First-principles data

Ir(acac)3(ads) → Ir(CH3C(O)CC(CH3)O)(acac)2(ads) + H(ads) on CO-precovered Ir(111) (3.7 CO/nm²), 1.61 nm² cell, acac: acetylacetonate
functional: rev-vdW-DF2
remark: this method missed its lab check on clean surfaces' barriers
intrinsic activation energy of the surface step, from the adsorbed reactant: 0.50 eV
TS energy shift, covered minus clean surface, gas-referenced: 0.62 eV